r2SCAN+rVV10 run on pristine p(2×2)-reconstructed Ge(100) with buckled dimers, N atom (in C4H13N2Si; bonded to 2 C and Si, and to Ge of the surface) of the adsorbed product of the step SiH(NMe2)3 → SiH(NMe2)2* + NMe2*, coverage 0.78 per nm² (remark: the product may have lower forms) finished: bond length N-C = 1.48 Å, bond length N-Si = 1.89 Å, bond length N-Ge (to the surface) = 2.12 Å, height above the adsorbate-free surface's top heavy atom = 1.5 Å